* tetragonal ordered CdS$_{0.2}$Se$_{0.8}$ in I4/m: PET-OMat-S (machine-learned potential) lowest optical phonon at the zone centre (negative if imaginary) 35.18 cm⁻¹
* monoclinic Co1 Ni5 in P2/m, +1% biaxial strain in the (100) plane: GGA-PBEsol density of states within about 0.2 eV of the Fermi level 1.395 states/eV per atom, spin polarisation near the Fermi level -76.46 %, largest spin moment on one atom 1.702 μB, energy relative to the unstrained cell 2.628 meV/atom, mean in-plane stress, positive in tension 4.144 GPa